DFT results

[rev-vdW-DF2] O2 adsorbed on Ru(10-15) precovered with 1.2 chd per nm², 1.69 nm² cell, chd: 1,3-cyclohexadiene (remark: an adsorbed state may be short-lived; it may split as it lands): closest O(ads)–Ru(surf) contact = 1.92 angstrom, oxygen–oxygen bond length in the adsorbate = 1.47 angstrom